We ran r²SCAN on orthorhombic Pt₅Ni₂Mo (#55) and found that its mean Bader charge on molybdenum atoms is 1.21 e, its mean Bader charge on nickel atoms is 0.33 e and its mean Bader charge on platinum atoms is -0.37 e.
We ran r2SCAN+rVV10 on Nb3AtBr7 (P3m1) and found that its density of states effective mass for electrons is 6.6 m0, its effective density of states for electrons at T = 300 K is 4.2e+20 per cm³, its splitting between the lowest CB and the next like-spin CB is 0.14 eV, its hole effective mass mp* is 9.0 m0, its hole DOS mass mdh is 8.9 m0 and its Nv at 300 K is 6.7e+20 per cm³.
We ran r²SCAN on monoclinic Hf₂MgS₄ (#12) and found that its modulus of elasticity in shear is 44.5 GPa, its Young's modulus E is 112 GPa, its Poisson coefficient is 0.26, its ρ is 6.14 g/cm^3, its bulk modulus is 76.2 GPa and its elastic anisotropy (universal index) is 0.41.
We ran r²SCAN on tetragonal Al₃ZnLa (#107) and found that its CIELAB lightness L* is 81, its a* value is 0.00, its b* value is -1 and its CIELAB chroma C* is 1.
We ran r²SCAN on monoclinic Ir₂Ca₂Ge₂B (#12) and found that its modulus of elasticity in shear is 49.3 GPa, its Young's modulus E is 125 GPa, its Poisson coefficient is 0.27, its ρ is 7.92 g/cm^3, its bulk modulus is 88.1 GPa and its elastic anisotropy (universal index) is 0.70.
We ran r²SCAN on Sr2Hf3O8 (C2/m) and found that its E(VB) − E(VB−1) is 0.07 eV.
When rhombohedral SrCoSe₂O₈ (#148) is calculated with r2SCAN+U, the Pugh's ductility index (B/G) is 1.83, the longitudinal sound velocity is 4.73 km/s, the S-wave velocity VS is 2.66 km/s, the average speed of sound is 2.96 km/s, the ΘD is 376 K and the κ_min is 1.0 W m-1 K-1.
We ran r²SCAN on hexagonal Ni₃Sc₅ (#193) and found that its average Bader volume of Sc is 13.0 Å3 and its average Bader volume of Ni is 25.3 Å3.
When monoclinic Ti₂Mn₃Co₃O₁₆ (#8) is calculated with r2SCAN+U, the ΔE_hull is 117 meV atom⁻¹ and the ρ is 4.71 g/cm^3.
When tetragonal Au₄Sr₂Ge₃Sb (#115) is calculated with r²SCAN, the occupation n_5s per Sb atom is 1.8, the Sb 5s-band center vs. EF (occupied states) is -9.60 eV, the occupation n_5p per Sb atom is 3.7 and the Sb 5p-band center vs. EF (occupied states) is -3.60 eV.
We ran r²SCAN on tetragonal Ga₂Ru₄FeMg (#123) and found that its magnetization M is 0.00 μB/atom.
We ran r2SCAN+rVV10 on triclinic C₄H₁₆Br₃CeO₄ (#2) and found that its energy separation between the spin-up and spin-down valence band maxima is 2.03 eV and its spin splitting between the conduction band edges is 0.88 eV.